Within r²SCAN+rVV10, a fcc Cu(100)/tetragonal Y2BiO2(103) junction is found to have a work of separation of 1.60 J m⁻², a shortest nearest-neighbor distance across the interface of 2.05 Å and a work function of the film minus that of the substrate of 0.944 eV. Within r²SCAN+rVV10, a tetragonal Ba3SiO5(112)/β-Ba2TiO4(10-1) junction is found to have a work of separation of 0.799 J m⁻², a shortest nearest-neighbor distance across the interface of 2.66 Å and an interface dipole of -2.07 eV.